DFT results

LiBa2Sr2B3N6 in Fmmm / BLYP / computed electronic band gap 2.31 eV
Zr4FeAg, thin film exposing the (110) face, approx. thickness 9 Å, Hf instead of the outermost Zr / HSE06 / computed electronic band gap 0.00 eV
Y3Ag8, thin film exposing the (001) face, roughly 11 Å in thickness, a {210} face of the cubic parent, outermost silver substituted with gold / HSE06 / computed electronic band gap 0.00 eV
HfZrBi(110) surface in I4mm, tetragonal, 13.2 Å thick layer / HSE06 / computed electronic band gap 0.00 eV